Calculated properties

potassium palladium arsenide K₂PdAs₂ (space group Cmcm)
functional: HSE
calculated minimum vertical gap between the valence and conduction bands: 1.59 eV

iron indium selenide Fe₂InSe₂ (space group C2/m)
functional: r²SCAN
maximum local magnetic moment: 3.00 μ_B
J_s: 0.00 T
unsigned degree of spin polarisation at E_F: 0.0 %
energetic preference for ferromagnetism over the lowest-lying alternative ordering: -33 meV per magnetic atom